DFT results

K2Pb2Ge2O7 (P-3) by r2SCAN+rVV10 => V/N 17 Å3/atom
wurtzite-derived Zn2SbN3 (100) by DFT-r2SCAN => valence band maximum below the vacuum level 5.8 eV